First-principles data

formula  space group  method  result
orthorhombic S3 Sc1 Y1  Pnma, no. 62  r2SCAN shifted to the HSE06 gap  real part of the refractive index for E ∥ a at 589 nm 2.97; refractive index n_b at 589 nm 3.05; refractive index along the c axis at 589 nm 3.01
monoclinic As1 Bi1 Sr2 Zn1  P21/m, no. 11  r2SCAN+rVV10 shifted to the HSE06 gap  computed blueshift of the absorption onset from the bandgap 0.12 eV; direct absorption onset at α = 10 μm⁻¹ 1.71 eV; 589 nm absorption coefficient due to k-conserving transitions 29 per μm; maximum theoretical PV efficiency for a 0.5-micrometer-thick absorber (direct absorption only) 18.7 %
triclinic C16H38Br2N2O2  P-1, no. 2  r2SCAN+rVV10  elastic constant C11 23.2 GPa; elastic constant C12 12.9 GPa; elastic constant C13 12.0 GPa; elastic constant C22 17.3 GPa; elastic constant C23 8.3 GPa; elastic constant C33 21.5 GPa
cubic Lu1 Rh1 Zn4  F-43m, no. 216  DFT-r2SCAN  atomic volume 14.9 Å³ per atom
triclinic Nb1 Ta4 Ti2  P-1, no. 2  DFT-r2SCAN  unscreened Drude ħω_p 4.62 eV; unscreened plasma energy (minimum over polarisation directions) 4.47 eV; lowest-energy plasmon 20.38 eV; LSPR quality factor −ε′/ε″ (λ = 633 nm) 0.37; solar-weighted absorptance of an optically thick sample 34 %; visible light transmission (VLT) through a 10 nm film 31 %
tetragonal Br2 Cs1 F11  I4/mcm, no. 140  r2SCAN shifted to the HSE06 gap  static refractive index n(0) 1.58; ion-clamped dielectric constant 2.49; n at 589 nm 1.62; birefringence Δn at long wavelengths 0.026; birefringence at a wavelength of 589 nm 0.044; V-number 19
GdMgIn  P-62m  DFT-r2SCAN  heat of formation -0.49 eV per atom
triclinic C18H20N8NiO2  P-1, no. 2  r2SCAN+rVV10  mean Bader atomic volume of nickel 12.1 Å³; mean Bader atomic volume of carbon 9.2 Å³; mean Bader atomic volume of oxygen 15.0 Å³; mean Bader atomic volume of nitrogen 17.4 Å³; mean Bader atomic volume of hydrogen 4.9 Å³
tetragonal Ba1 Mg2 Sn2  I4/mmm, no. 139  DFT-r2SCAN  computed band gap with SOC 0.00 eV
monoclinic K3 O8 P2 Tm1  P21/m, no. 11  r2SCAN shifted to the HSE06 gap  principal refractive index at 589 nm (20° from a) 1.64; refractive index n_b at 589 nm 1.65; refractive index at 20° from [001] at a wavelength of 589 nm 1.66
monoclinic Ge13 P1 Rh1 Si17  Pm, no. 6  DFT-r2SCAN  elastic constant C44 41.2 GPa; elastic constant C55 70.7 GPa; elastic constant C66 68.4 GPa; elastic constant C15 -0.3 GPa; elastic constant C25 0.0 GPa; elastic constant C35 0.0 GPa
AgInSnS4  Imma  DFT-HSE06  computed min. direct gap 1.57 eV; computed band gap with SOC 1.45 eV; computed direct gap E_g,dir with spin-orbit coupling included 1.57 eV